DFT results

According to PBEsol, tetragonal Al4 Ge1 Ir5 (space group P4/mmm, tetragonal) (+1% uniaxial strain along [110]) (remark: doubtful: the k-mesh, or the interpolation on it, may be too coarse) has a strain energy of 0.698 meV per atom. According to MACE-MPA-0 (machine-learned potential), Cd6Te5Se (space group Cm) (+2.25% biaxial strain in the (010) plane) has a strain energy of 6.178 meV per atom and an average in-plane stress (tensile positive) of 1.247 GPa. At the PBEsol level, MgCdS2 (space group P3m1) (-3% uniaxial strain along [1-100]) shows a strain energy of 3.214 meV per atom and a uniaxial stress (tension positive) of -1.375 GPa. At the r2SCAN level, monoclinic Hf1 Pt10 Ta1 (space group C2/m, monoclinic) (-1% biaxial strain in the (001) plane) (remark: doubtful) shows a strain energy of 2.899 meV per atom. At the PBEsol level, rhombohedral Bi1 Br6 Cs1 Na2 (space group R3, rhombohedral) (+2.4% biaxial strain in the (0001) plane) shows a strain energy of 2.561 meV per atom and an average in-plane stress (tensile positive) of 0.475 GPa. At the LAK level, rhombohedral As1 Li1 Sn1 (space group R-3m, rhombohedral) (-3% biaxial strain in the (10-10) plane) shows a strain energy of 7.248 meV per atom and an average in-plane stress (tensile positive) of -1.696 GPa. According to PET-OMat-S (machine-learned potential), 2H-CuAlO2 (+2% biaxial strain in the (11-20) plane, other dimensions held) has a strain energy of 11.65 meV per atom and an average in-plane stress (tensile positive) of 8.653 GPa. At the rVV10 level, triclinic Se1 Te2 (space group P1, triclinic) (+1% biaxial strain in the (001) plane) shows a strain energy of 1.491 meV per atom and an average in-plane stress (tensile positive) of 0.728 GPa. At the GFN1-xTB (tight binding) level, orthorhombic Al1 B1 Ga2 P4 (space group Amm2, orthorhombic) (-1.5% uniaxial strain along [010]) shows a strain energy of 1.696 meV per atom and a uniaxial stress (tension positive) of -1.847 GPa. According to r2SCAN, BeTe (space group F-43m) (-2.25% uniaxial strain along [110], other dimensions held) has a strain energy of 4.624 meV per atom and a uniaxial stress (tension positive) of -2.941 GPa. According to r2SCAN, tetragonal As4 Hg2 Si1 Sn1 (space group I-4, tetragonal) (+2% biaxial strain in the (001) plane, other dimensions held) has a strain energy of 8.346 meV per atom and an average in-plane stress (tensile positive) of 2.421 GPa. At the r2SCAN level, rhombohedral Ga1 In3 Mg2 O8 (space group R-3m, rhombohedral) (-3.6% biaxial strain in the (11-20) plane, other dimensions held) shows a strain energy of 38.00 meV per atom and an average in-plane stress (tensile positive) of -14.90 GPa. At the PET-OMAD-S+D3(BJ) (machine-learned potential) level, tetragonal LaVO4 (space group I41/amd) (+3% uniaxial strain along [001], other dimensions held) shows a strain energy of 9.420 meV per atom and a uniaxial stress (tension positive) of 6.215 GPa. At the PBEsol level, rock-salt KF (+0.8% biaxial strain in the (111) plane) shows a strain energy of 0.189 meV per atom and an average in-plane stress (tensile positive) of 0.412 GPa. According to r²SCAN+D3(BJ), alpha-Bi2SeO5 (+1.5% biaxial strain in the (001) plane) has a strain energy of 1.828 meV per atom and an average in-plane stress (tensile positive) of 1.199 GPa. According to GFN1-xTB (tight binding), Ga4BAs5 (space group I-4m2) (-1% uniaxial strain along [100]) has a strain energy of 0.668 meV per atom and a uniaxial stress (tension positive) of -1.007 GPa.